Simulation summary

1. ScSiSe3 (R-3), neutral Si vacancy, Si-rich: r2SCAN+rVV10 ΔM_net 0.0 μB
2. MgZn3S4 (Pm), neutral Zn vacancy, site 1a at 0.5 0 0.66, Zn-rich: r²SCAN ΔM_net 0.0 μB
3. srebrodolskite (dicalcium ferrite), neutral oxygen monovacancy, 4c site (0.4, 0.25, 0.87), under O-rich conditions: r2SCAN+U ΔM_net 0.0 μB
4. Zn2HgS3 (Fdd2), neutral zinc monovacancy, 8a site (0, 0, 1.0), Zn-rich conditions: r²SCAN ΔM_net 0.0 μB